PBEsol run on trigonal Zn₃Cd₃Se₅Te (P3m1), -0.8% biaxial strain parallel to (0001) finished: computed smallest direct gap = 0.318 eV
HSE06 run on CuAuAl2Se4 (I-4), at 2 GPa finished: computed smallest direct gap = 1.891 eV